Al1 Ge1 O6 Ta1 (space group P4<sub>2</sub>nm) was studied in r2SCAN0, where its calculated band-gap energy equals 4.9 eV.

CoRh6Au (space group P4/mmm) was studied in HISS (remark: not the ground state), where its calculated band-gap energy equals 0.0 eV.